* PdTeBr (P42/mmc): r2SCAN+rVV10 net magnetic moment 0.0 μB/atom
* Li3Rh (P6/mmm): r2SCAN+D4 density 3.71 g/cm³, energy above competing phases 52 meV/atom, states at Fermi level 0.28 per eV per atom
* KGaI₂Br₂ (Cc): r2SCAN, static, by perturbation theory powder's static d 4.96 pm/V, static d for like polarisations in the best direction 7.63 pm/V
* rubidium calcium fluoride (RbCaF₃) (Pm3̄m): DFT (r2SCAN) formation energy -3.7 eV/atom
* CdAu₂Se₄ (P4̄): r2SCAN+rVV10 static dielectric constant 14
* Y₂P₄O₁₃ (C222₁): DFT (r2SCAN) formation energy -2.9 eV/atom
* cubic sodium tetraselenophosphate (I4̄3m): DFT (r2SCAN) electronic permittivity by r2SCAN 4.70
* Al(N₃)Cl₂ (P1̄): r2SCAN+rVV10 density 2.38 g/cm³, cohesive energy 4.20 eV/atom